Simulation summary

am-InGaZnO4, O atom (bonded to 1 In and 2 Ga; 3.30 Å from the defect) at an O vacancy holding one H (charge +1; as H on metal; the missing O was bonded to 3 In and 1 Ga; nearest metals In at 2.2 Å, Ga at 2.3 Å, In at 2.3 Å, In at 2.7 Å and Ga at 3.6 Å); DFT (r2SCAN) (remark: such values missed their lab check; a learned potential made the glass); ¹⁷O quadrupolar coupling constant C_Q: 4.89 MHz; η (EFG): 0.61